Simulation summary

compound & symmetry & system & functional & result \\
\hline
AlSiTe3 & R-3 & interstitial H & the study of a defect (r²SCAN+rVV10, against HSE06's band edges) & defect formation energy E$_{f}$ (E$_{F}$ at midgap, most favorable chemical potentials) 1.58 eV \\
Be$_{3}$S$_{2}$Se & No. 36 & hydrogen in an interstitial position & the study of a defect (r²SCAN, against HSE06's band edges) & defect formation energy E$_{f}$ (E$_{F}$ at midgap, most favorable chemical potentials) 2.07 eV \\
Cu$_{2}$MgNa$_{2}$Te$_{4}$Zn & No. 6 & hydrogen in an interstitial position & the study of a defect (r²SCAN, against HSE06's band edges) & defect formation energy E$_{f}$ (E$_{F}$ at midgap, most favorable chemical potentials) 1.03 eV \\
Ca$_{4}$Sn$_{3}$Te$_{7}$ & No. 166 & hydrogen in an interstitial position & the study of a defect (r²SCAN+rVV10, against HSE06's band edges) & defect formation energy E$_{f}$ (E$_{F}$ at midgap, most favorable chemical potentials) 1.59 eV \\
IrPS & P213 & Si on P's site & the study of a defect (r²SCAN+rVV10, against HSE06's band edges) & defect formation energy E$_{f}$ (E$_{F}$ at midgap, most favorable chemical potentials) 0.37 eV \\
Li4Ba3Cu2Ge2SiS12 & C2 & P on S's site & the study of a defect (r²SCAN, against HSE06's band edges) & defect formation energy E$_{f}$ (E$_{F}$ at midgap, most favorable chemical potentials) 1.34 eV; acceptor PL peak energy 1.32 eV \\
CsInSe2 & C2/c & As on Se's site & the study of a defect (r²SCAN+rVV10, against HSE06's band edges) & defect formation energy E$_{f}$ (E$_{F}$ at midgap, most favorable chemical potentials) 0.97 eV \\
monoclinic CaGa$_{2}$O$_{4}$ & - & silver in an interstitial position & the study of a defect (r²SCAN, against HSE06's band edges) & defect formation energy E$_{f}$ (E$_{F}$ at midgap, most favorable chemical potentials) 1.07 eV; interstitial incorporation energy of silver from its elemental phase, with the Fermi level at the centre of the band gap 1.07 eV \\
orthorhombic Cu$_{2}$S$_{4}$SiZn & - & hydrogen in an interstitial position & the study of a defect (r²SCAN, against HSE06's band edges) & defect formation energy E$_{f}$ (E$_{F}$ at midgap, most favorable chemical potentials) 1.94 eV \\
π-GeS & - & nitrogen substitutional on sulfur & the study of a defect (r²SCAN+rVV10, against HSE06's band edges, with one trapped carrier's self-interaction removed) & defect formation energy E$_{f}$ (E$_{F}$ at midgap, most favorable chemical potentials) 1.81 eV \\
CaY2O4 & Fd-3m & interstitial Cu & the study of a defect (r²SCAN, against HSE06's band edges) & defect formation energy E$_{f}$ (E$_{F}$ at midgap, most favorable chemical potentials) 2.56 eV; interstitial incorporation energy of copper from its elemental phase, with the Fermi level at the centre of the band gap 2.56 eV \\
CdMgS$_{4}$Zn$_{2}$ & No. 82 & lithium substitutional on zinc & the study of a defect (r²SCAN, against HSE06's band edges, with one trapped carrier's self-interaction removed) & defect formation energy E$_{f}$ (E$_{F}$ at midgap, most favorable chemical potentials) 0.13 eV \\
AlCd$_{2}$LiMgS$_{6}$Zn & No. 1 & phosphorus substitutional on sulfur & the study of a defect (r²SCAN+rVV10, against HSE06's band edges, with one trapped carrier's self-interaction removed) & defect formation energy E$_{f}$ (E$_{F}$ at midgap, most favorable chemical potentials) 0.88 eV \\
I$_{8}$Mg$_{3}$Ru & No. 186 & lithium substitutional on magnesium & the study of a defect (r²SCAN+rVV10, against HSE06's band edges) & defect formation energy E$_{f}$ (E$_{F}$ at midgap, most favorable chemical potentials) -0.43 eV \\
MgPTe3 & R-3 & interstitial H & the study of a defect (r²SCAN+rVV10, against HSE06's band edges) & defect formation energy E$_{f}$ (E$_{F}$ at midgap, most favorable chemical potentials) 1.54 eV \\
AlAs$_{2}$LiZn & No. 115 & hydrogen in an interstitial position & the study of a defect (r²SCAN, against HSE06's band edges) & defect formation energy E$_{f}$ (E$_{F}$ at midgap, most favorable chemical potentials) 1.80 eV \\
CdIn4P4S & R3m & Zn on In's site & the study of a defect (r²SCAN+rVV10, against HSE06's band edges) & defect formation energy E$_{f}$ (E$_{F}$ at midgap, most favorable chemical potentials) 0.11 eV \\
Al$_{2}$P$_{4}$Sr$_{3}$ & No. 15 & vanadium substitutional on aluminum & the study of a defect (r²SCAN, against HSE06's band edges) & defect formation energy E$_{f}$ (E$_{F}$ at midgap, most favorable chemical potentials) 0.70 eV \\
Al$_{2}$As$_{2}$CaSi$_{2}$ & No. 166 & hydrogen in an interstitial position & the study of a defect (r²SCAN, against HSE06's band edges) & defect formation energy E$_{f}$ (E$_{F}$ at midgap, most favorable chemical potentials) 1.19 eV \\
Cu$_{3}$LaS$_{3}$ & No. 62 & hydrogen in an interstitial position & the study of a defect (r²SCAN, against HSE06's band edges) & defect formation energy E$_{f}$ (E$_{F}$ at midgap, most favorable chemical potentials) 1.48 eV \\
La$_{2}$O$_{5}$SSeZr$_{2}$ & No. 63 & nitrogen substitutional on oxygen & the study of a defect (r²SCAN, against HSE06's band edges, with one trapped carrier's self-interaction removed) & defect formation energy E$_{f}$ (E$_{F}$ at midgap, most favorable chemical potentials) 0.67 eV \\
orthorhombic Ba2SiO4 & Pnma & interstitial H & the study of a defect (r²SCAN, against HSE06's band edges) & defect formation energy E$_{f}$ (E$_{F}$ at midgap, most favorable chemical potentials) 1.24 eV \\
AgAlCdS$_{4}$Zn & No. 82 & palladium substitutional on silver & the study of a defect (r²SCAN+rVV10, against HSE06's band edges) & defect formation energy E$_{f}$ (E$_{F}$ at midgap, most favorable chemical potentials) 1.27 eV \\
cubic SZn & - & phosphorus substitutional on sulfur & the study of a defect (r²SCAN, against HSE06's band edges, with one trapped carrier's self-interaction removed) & defect formation energy E$_{f}$ (E$_{F}$ at midgap, most favorable chemical potentials) 0.67 eV \\